Simulation summary

Compound & Case & Theory & Remark & Decadic logarithm of the reactive sticking coefficient at 300 °C in the absence of blocking by the layer \\
\hline
the reaction Mo(CH2CHCH2)Cp(CO)2* → Mo(cyclo[CCHCHCHCH])(CH2CHCH2)(CO)2* + H* on Mo(110) precovered with 1.7 (Cp) per nm² & 1.75 nm² cell & harmonic transition-state theory on rev-vdW-DF2 & this method missed its lab check on clean surfaces' barriers; may be too fast, as any rise to the separated fragments isn't counted & 0.0 \\